Simulation summary

1. cubic V3 W1 in Fm$\bar{3}$m, no. 225: HISS density of states within about 0.4 eV of the Fermi level 1.117 states/eV per atom
2. RhPdZnAl in P4mm: vdW-DF-cx density of states within about 0.4 eV of the Fermi level 0.321 states/eV per atom
3. hexagonal Cu2 Ni3 Y1 in P6/mmm, no. 191: HSEsol density of states within about 0.4 eV of the Fermi level 0.403 states/eV per atom
4. rhombohedral Cu1 Ge1 P1 Se1 in R3m, no. 160: r2SCAN+SOC density of states within about 0.4 eV of the Fermi level 0.172 states/eV per atom